r2SCAN+rVV10 predicts that Ta2Nb2AsP3 [Pmm2] (-1.2% uniaxial strain along [100]) (remark: doubtful: the k-mesh, or the interpolation on it, may be too coarse) has a DOS within ~0.2 eV of EF of 0.105 states/eV per atom.